First-principles data

With rVV10, we obtain for Ni$_3$P (trinickel phosphide) (space group I$\bar{4}$) a formation energy of -0.35 eV atom⁻¹. Experiment gives it a formation enthalpy of -50.2 kcal/mol (298 K).